Computed values

Crystal & Space group & Functional & Remark & Result \\
\hline
Lu$_{2}$S$_{3}$ (lutetium sesquisulfide) & R$\bar{3}$ & MACE-MPA-0 (machine-learned potential) & - & volume 24.3 Å³/atom \\
Sc$_{2}$N & I4$_{1}$/amd & HSE06 & - & density of states within about 0.2 eV of the Fermi level 0.747 states/eV per atom \\
BaIrZnIn & R3m & HSE06 & - & calculated band gap 0.00 eV \\
MoPd$_{3}$Zn$_{2}$ & P4/mmm & r2SCAN & - & resistivity times mean free path, ρλ (along c) 13.99 10⁻¹⁶ Ω m² \\
ordered In$_{0.8}$Al$_{0.2}$Bi & I$\bar{4}$ & PBEsol & - & density of states within about 0.4 eV of the Fermi level 0.105 states/eV per atom \\
Cd$_{3}$HgZn$_{2}$Se$_{6}$ & P1 & vdW-DF-C09 & doubtful: it includes the strain energy of another functional's geometry & energy of formation -0.49 eV/atom \\
SrSbH & R3m & HSE06 & - & calculated band gap 0.88 eV \\
K$_{4}$H$_{2}$ClBr & P2/m & PBEsol & - & energy of formation -1.05 eV/atom \\